DFT results

When Al₃RhTa₂ (P6₃/mmc, hexagonal) is calculated with r²SCAN+rVV10, the E_form is -0.62 eV/atom. When V₄WC₅ (P-6m2, hexagonal) is calculated with MACE-MPA-0 (machine-learned potential), the E_form is -0.23 eV/atom. We ran DFT-HSE06 on In₂GaBBi₂Sb₂ (Pmm2, orthorhombic) and found that its E_form is 0.16 eV/atom. When HfAsBi (P4/nmm, tetragonal) is calculated with TPSS (remark: doubtful: it includes the strain energy of another functional's geometry), the E_form is -0.24 eV/atom. We ran DFT-r2SCAN on calcium magnesium dioxide (CaMgO₂) (P4/nmm, tetragonal) and found that its E_form is -2.90 eV/atom. When GaZnPt₂Sr (I-4m2, tetragonal) is calculated with DFT-PBEsol, the E_form is -0.72 eV/atom. When InMg₄AgLa (P4/mmm, tetragonal) is calculated with PET-OMAD-S (machine-learned potential), the E_form is -0.21 eV/atom. When ordered Sc₀.₆₂₅In₀.₃₇₅N (Immm, orthorhombic) is calculated with DFT-PBEsol, the E_form is -1.18 eV/atom. When Nb6Mo2WPt3 (Immm) is calculated with PET-OMat-S (machine-learned potential), the E_form is -0.18 eV/atom. We ran DFT-HSE06 on AgCuCa₁₀ (I4/mmm, tetragonal) and found that its E_form is -0.04 eV/atom. When ordered HfSi₀.₇₅Ge₀.₂₅ (Pm, monoclinic) is calculated with SCAN (remark: doubtful: it includes the strain energy of another functional's geometry), the E_form is -0.78 eV/atom. When BeAlB (F-43m) is calculated with AM05, the E_form is -0.02 eV/atom.